crystal & case & method & remark & mean Cl-Ti ICOHP (added Cl bonded to 3 Sr and 1 Ti, with at least one of those over 0.6 Å above it) [eV] & mean Cl-Ti bond order ICOBI (added Cl bonded to 3 Sr and 1 Ti, with at least one of those over 0.6 Å above it) & mean Cl-Sr ICOHP (added Cl bonded to 3 Sr and 1 Ti, with at least one of those over 0.6 Å above it) [eV] & mean Cl-Sr bond order ICOBI (added Cl bonded to 3 Sr and 1 Ti, with at least one of those over 0.6 Å above it) \\
\hline
initially bare tetragonal SrTiO3(001), SrO-ended, after replacing 7.4 O per nm² by 2 Cl each & 1.21 nm² cell & r²SCAN+rVV10 & a rebuilt layer, which a real surface needn't reach; from a provisional projection & -2.28 & 0.34 & -0.69 & 0.09 \\